Computed values

Formula & Space group & Functional & Result \\
\hline
Ag2 Hf1 O5 Rh1 & P2$_{1}$, no. 4 & the learned potential PET-MAD, at its own relaxed structure and not DFT's & V$_{0}$ (MLIP-relaxed structure) 12.77 Å³/atom; MLIP formation energy (MLIP-relaxed structures) -1.562 eV atom⁻¹; energy relative to competing phases from a machine-learning potential at its own optimized geometries 74 meV atom⁻¹ \\
Bi1 Nb1 Sb1 Se6 & P-1, no. 2 & r²SCAN & volume per atom 27.4 Å³/atom \\